With r2SCAN meta-GGA, we obtain for indium oxyhydroxide (Pmn2_1) (at 300 K) a cubic anharmonicity of the forces at classical thermal amplitudes as a percentage of the harmonic term of 19, a percent of heat-carrying phonon scattering due to four-phonon processes of 5 and a percent of lattice heat conduction due to interband phonon tunneling of 1.